Calculated properties

With rVV10, we obtain for P substituting for S (site 1 of 3) in MoReS3Te (Pm) (16.7% P) a DOS within ~0.4 eV of EF of 0.494 states/eV per atom. Calculations on Hf substituting for Pt (next to 12 Pt) in Pt7Cu (Fm-3m) (1 in 28) with DFT-HSE06 yield a DOS within ~0.4 eV of EF of 0.671 states/eV per atom. With r²SCAN+D3(BJ), we obtain for a Hg_{In} center in InSb₃SeTe₅ (R3m, No. 160) (1 in 4) a DOS within ~0.4 eV of EF of 0.219 states/eV per atom. Calculations on a Seᵢ⁰ center in Zr₃HfSe₆Te₂ (P3m1, No. 156) (36-atom cell) with r²SCAN+D3(BJ) yield a DOS within ~0.4 eV of EF of 0.220 states/eV per atom. Calculations on a Nb_{Au}⁰ center in Nb₂RhAu₂ intermetallic (Immm, No. 71) (35-atom cell) with r²SCAN+D3(BJ) yield a DOS within ~0.4 eV of EF of 0.672 states/eV per atom. Calculations on HfTa2SnSe8 (P2/m) with HSE06+D3(BJ) yield a DOS within ~0.4 eV of EF of 0.169 states/eV per atom. Calculations on a V_{O}⁰ center (site 2 of 3) in strontium iridium copper oxide (SrIrCuO₅) (C2/c, No. 15) (32-atom cell) with DFT-r2SCAN yield a DOS within ~0.4 eV of EF of 0.447 states/eV per atom, a spin polarization around the Fermi energy of -9.68 %, a net μ_spin per cell of 5.907 μB and a maximum site-projected spin moment of 0.968 μB. With AM05, we obtain for Au₆Cu intermetallic (P4/mmm, No. 123) a DOS within ~0.4 eV of EF of 0.266 states/eV per atom. With r²SCAN+rVV10, we obtain for a neutral Cu-on-Pd antisite (next to 11 Cu and 1 Pd) in Pd3Cu13 (Amm2) (32-atom cell) a DOS within ~0.4 eV of EF of 0.286 states/eV per atom. With DFT-HSE06, we obtain for a neutral P vacancy (8-fold site) in CaRh4P3 (P4/mmm) (32-atom cell) a DOS within ~0.4 eV of EF of 0.258 states/eV per atom. With DFT-r2SCAN, we obtain for TiHf₆C₅N₂ (Cm, No. 8) a DOS within ~0.4 eV of EF of 0.181 states/eV per atom. Calculations on As substituting for Nb in A15 Nb3Ge (Pm-3n) (1 in 24) with DFT-r2SCAN yield a DOS within ~0.4 eV of EF of 0.799 states/eV per atom. With r²SCAN+rVV10, we obtain for an Au_{Mg} center (13-fold site) in Mg₆CoSn₂ intermetallic (P-62m, No. 189) (1 in 18) a DOS within ~0.4 eV of EF of 0.392 states/eV per atom. Calculations on a Cr_{Pt} center (next to 6 Se) in Pt₄S₄Se₃Te (P3m1, No. 156) (1 in 12) with rVV10 yield a DOS within ~0.4 eV of EF of 0.234 states/eV per atom, a spin polarization around the Fermi energy of 10.11 %, a net μ_spin per cell of 2.862 μB and a maximum site-projected spin moment of 2.746 μB. Calculations on strontium gold germanide (Sr₂AuGe₃) (Fmmm, No. 69) with DFT-r2SCAN yield a DOS within ~0.4 eV of EF of 0.217 states/eV per atom. Calculations on UCuP2 (I4/mmm) with DFT-PBEsol yield a DOS within ~0.4 eV of EF of 1.315 states/eV per atom, a spin polarization around the Fermi energy of 54.32 % and a maximum site-projected spin moment of 1.332 μB. Calculations on a neutral Al vacancy in Ta2CoAl3 (P63/mmc) (36-atom cell) with DFT-r2SCAN yield a DOS within ~0.4 eV of EF of 0.737 states/eV per atom. Calculations on Sn substituting for Al in La3Al2O7 (I4/mmm) (1 in 8) with DFT-HSE06 yield a DOS within ~0.4 eV of EF of 0.097 states/eV per atom. With DFT-HSE06, we obtain for vanadium replacing In in PdIn intermetallic (Pm-3m, No. 221) (1 in 16) (remark: doubtful: the run may have ended in a false, metastable or unconverged electronic or spin state) a DOS within ~0.4 eV of EF of 0.328 states/eV per atom, a spin polarization around the Fermi energy of 10.09 %, a net μ_spin per cell of 2.724 μB and a maximum site-projected spin moment of 2.530 μB. Calculations on Hf₂MoPd intermetallic (Fm-3m, No. 225) with DFT-HSE06 yield a DOS within ~0.4 eV of EF of 0.353 states/eV per atom. Calculations on a Ga_{In} center in Ni₃Au₂In₂ intermetallic (R-3m, No. 166) (12.5% Ga) with DFT-PBEsol yield a DOS within ~0.4 eV of EF of 0.590 states/eV per atom. With WC, we obtain for a Heᵢ⁰ center in Ru₂PtGa₄ intermetallic (I4/mmm, No. 139) (28-atom cell) a DOS within ~0.4 eV of EF of 0.410 states/eV per atom. With v2-sregTM, we obtain for lanthanum platinum aluminum silicide (LaPt₂AlSi) (P4/nmm, No. 129) a DOS within ~0.4 eV of EF of 0.670 states/eV per atom. Calculations on yttrium zirconium bismuth antimonide (Y₄Zr₄Bi₃Sb) (Amm2, No. 38) with DFT-r2SCAN yield a DOS within ~0.4 eV of EF of 0.907 states/eV per atom and a mixing energy relative to YZrSb and YZrBi in the I4/mmm structure of 1.162 meV atom⁻¹.